DFT results

Calculations on an interstitial gold atom in alpha-quartz silica (P3_221) with HSE (remark: a lower state may be missing; this method missed its lab check) yield a lower end of the stable charge-state range of -1 e.

With rev-vdW-DF2, we obtain for CH3C(C)CH2* → CH3C(C)CH* + H* on Ni(111) a C-H bond length in the transition state (breaking bond) of 1.70 Å, a transition-state imaginary-mode wavenumber with immobile slab atoms, sign dropped of 852 cm^-1, a net charge on the adsorbate at the saddle point (Bader partitioning) of -0.65 e and a ΔZPE‡ (forward) of -0.14 eV.

With rev-vdW-DF2//r2SCAN+rVV10, we obtain for GaMe3 adsorbed on bare Si0.5Ge0.5(100), with buckled dimers (p(2×2)) (coverage 0.82 per nm², reacted: split into GaC2H6 (on Ge) and CH3 (on Si), 1 Ga-C bond opened) (remark: the same calculation in r2SCAN+rVV10 missed its lab check; one random arrangement of the alloy) an adsorption energy of the reacted state relative to the gas-phase molecule (negative if exothermic) of -2.24 eV.

With rev-vdW-DF2, we obtain for the reaction Ti(CH3CH(CH3)O)* → Ti(CH3C(CH3)O)* + H* on Si-terminated C49-TiSi2(021) (axes a < c < b) (remark: this method puts whole depositions too far uphill) a ΔE of reaction with adsorbates at infinite separation of 0.27 eV.

Calculations on a surface Zn atom (bonded to 4 O; 2.5 Å below the adsorbate-free surface's top heavy atom) beside intact adsorbed SiMe2(NMe2)2 on amorphous InGaZnO4 with 6.9 OH per nm² (coverage 0.86 per nm²) with r2SCAN on r2SCAN+rVV10 geometries (remark: one small patch, and a learned potential made the glass; the surface is metastable, as it has a lower form; a bond of the surface opens) yield an atoms-in-molecules (AIM) charge on Zn in the ground state of 1.30 e and a QTAIM charge of Zn in the presence of the core hole, including the hole's charge of 1.90 e.

Calculations on dissociative electron attachment to gas-phase GeH(vinyl) yielding C2H3⁻ and neutral GeH with ωB97M-V//ωB97X-D3(BJ) (remark: not checked against measurements) yield a 0 K thermochemical limit for the reaction of 2.44 eV.

Calculations on SrHfO3 (perovskite, 8 f.u.) with 1 Mg-for-Hf and 2 Nb-for-Hf substitutions (lowest in energy of the arrangements tried, relaxed to σ_ij = 0, P-1 space group) with HSE06 on r2SCAN+rVV10 geometries (remark: not checked against measurements) yield a calculated energy gap of 4.5 eV.

With HSE06 on r2SCAN geometries, we obtain for an In atom (bonded to 5 O at 2.04 to 2.33 Å) in amorphous In-Ga-Zn oxide (In:Ga:Zn = 2:1:1) (defect-free, quenched sample 4) (remark: such values missed their lab check, which had only other elements; a learned potential made the glass) a quadrupole coupling constant C_Q of ¹¹⁵In of 211 MHz.